Computed values

At the r²SCAN+SOC level, As5 Ga1 In6 P2 in R3m (remark: doubtful: it includes the strain energy of another functional's geometry) shows a formation energy of -0.39 eV per atom. According to PET-MAD-S 1.6 (machine-learned potential), Sn7S2SeTe4 in R3m has a formation energy of -0.32 eV per atom.